Calculated properties

B33 ZrPt(111) surface | r2SCAN+rVV10 | E_surf: 1.91 J/m2
TiW3 (space group Fm-3m), (221) surface | DFT-r2SCAN | E_surf: 3.29 J/m2